Calculated properties

* Cs2Hf15Al3Bi6 in P-3m1, trigonal: r²SCAN+rVV10 shear modulus 16 GPa, Young's modulus 44 GPa
* Tl6W2TeO18 in P321: r²SCAN+rVV10 shear modulus 35 GPa, Young's modulus 97 GPa
* NiGe(OH)6 in P2_1, monoclinic: r²SCAN+U shear modulus 23 GPa, Young's modulus 61 GPa
* Li2BeSiSe4 in Pc, monoclinic: r2SCAN meta-GGA shear modulus 23 GPa, Young's modulus 58 GPa
* Sc4S4Br in I4/m: r2SCAN meta-GGA shear modulus 51 GPa, Young's modulus 125 GPa
* AgHg2InSe4 in Cm, monoclinic: r²SCAN+rVV10 shear modulus 12 GPa, Young's modulus 33 GPa
* Be3TeSe2 in P6_1, hexagonal: r²SCAN+rVV10 shear modulus 51 GPa, Young's modulus 124 GPa
* Na3CuSe2 in R-3c, rhombohedral: r2SCAN meta-GGA shear modulus 13 GPa, Young's modulus 34 GPa
* Ca8Mg5Fe2Si16O48 in C2, monoclinic: r²SCAN+U shear modulus 68 GPa, Young's modulus 170 GPa
* Pt4Cu5 in I4/mmm, tetragonal: r2SCAN meta-GGA shear modulus 55 GPa, Young's modulus 151 GPa
* Ni7Ga16CrS32 in C2/m, monoclinic: r²SCAN+rVV10 shear modulus 25 GPa, Young's modulus 64 GPa
* InW2N3 in P-6m2, hexagonal: r²SCAN+rVV10 shear modulus 118 GPa, Young's modulus 307 GPa
* Cd3TeSe2 in Fdd2, orthorhombic: r²SCAN+rVV10 shear modulus 14 GPa, Young's modulus 39 GPa
* La2Si in P-62m, hexagonal: r2SCAN meta-GGA shear modulus 20 GPa, Young's modulus 51 GPa
* Rb2CdO2 in Pbcn, orthorhombic: r2SCAN meta-GGA shear modulus 14 GPa, Young's modulus 38 GPa
* otavite (cadmium(II) carbonate): r2SCAN meta-GGA shear modulus 36 GPa, Young's modulus 97 GPa